La2MnRh3Sb4 (lanthanum manganese rhodium antimonide) in P-4m2, neutral Sb_Rh defect (4-fold site), 30-atom supercell | PBEsol+DMFT | largest lasting moment of a d shell in the paramagnet 3.428 μB | largest instantaneous moment of a d shell 3.582 μB
MgZn2Al2 in I4/mmm | r²SCAN | energy of formation -0.02 eV/atom
Mo2Ru2CN in Pm, neutral V_Ru defect (next to 1 C and 2 N), 36-atom supercell | r²SCAN | density of states within about 0.4 eV of the Fermi level 0.590 states/eV per atom
In2SnTe (indium tin telluride) in I-42d, Cd_In defect, site fraction 1/16 | PET-OMat-S (machine-learned potential) | substitution energy 0.25 eV